r2SCAN on HSE06 geometries run on alpha-quartz SiO2, defect pair of B incorporated on the Si sublattice and Ge incorporated on the Si sublattice, charge +1, spin 1, about C1 symmetry, nucleus: O with 1 B at 1.45 Å and 1 Si at 1.68 Å, 2.36 Å from the atom with the most spin (remark: HSE06, which gave the structure, may spread the hole too far) finished: oxygen-17 quadrupole coupling constant (QCC) = 7.92 MHz, Voronoi spin population of the atom = 0.470 electrons
r2SCAN on HSE06 geometries run on monoclinic HfO2 (space group No. 14), Fe at an interstitial site, charge +1, spin 3/2, about Ci symmetry, nucleus: O with 4 Hf at 2.17 to 2.27 Å, 2.61 Å from the atom with the most spin, mean of 2 alike finished: oxygen-17 quadrupole coupling constant (QCC) = 1.11 MHz, Voronoi spin population of the atom = 0.021 electrons